Simulation summary

formula	theory	shortest Hf-Si bond in the coordination sphere of the central atom [Å]	largest Hf-Si separation between central Hf and a ligand Si [Å]	IAO charge on the central Hf [e]	QTAIM charge on the central Hf [e]	distance between the two central atoms [Å]
gaseous [Hf(SiH3)4]2	PBE0-D3(BJ)	2.521	2.910	0.27	1.53	2.898